In3Al2P3As2 [Cm, no. 8], neutral vacancy on the indium sublattice (V_In) (site 1 of 3), supercell of 30 atoms by PBEsol → calculated largest gap near E_F 0.790 eV, calculated HOMO-LUMO gap 0.000 eV